Computed values

The reaction [C2H3O2]* + Ru(tmm)(CO)3 → [C2H3O2]Ru(tmm)(CO)2* + CO (Ru(tmm)(CO)3 = tricarbonyl(trimethylenemethane)ruthenium) at a full inhibitor layer of acetic acid (bound by AcOH + OH* → C2H3O2* + H2O; 6.7 per nm²) on amorphous HfO2 surface bearing 6.7 OH groups per nm² (1.19 nm² periodic slab model) was studied in optB88-vdW//r2SCAN+rVV10 (remark: not checked against measurements; an unconfirmed saddle; one patch of a glass that a learned potential made), where its saddle-point energy relative to the isolated reactants equals 1.08 eV and its activation barrier relative to the adsorbed state equals 1.91 eV.